Computed values

Calculations on Ag2Mg2Zr3 in Cmmm with r2SCAN yield a mean Bader charge (Mg) of 1.04 e, a mean Bader charge (Zr) of 0.41 e and a mean Bader charge (Ag) of -1.65 e.
Calculations on Al2FeMgRh4 in P4/mmm with r2SCAN yield a nearest neighbours (Fe–Rh) of 2.58 Å, a nearest neighbours (Rh–Al) of 2.58 Å and a nearest neighbours (Mg–Rh) of 2.62 Å.